Ti3Mo3Ge2Si (P-62m, #189); DFT (PBEsol); formation energy per atom -0.6 eV/atom
Zr2FePtSb2 (I-42d, #122); DFT (r2SCAN); formation energy per atom -0.8 eV/atom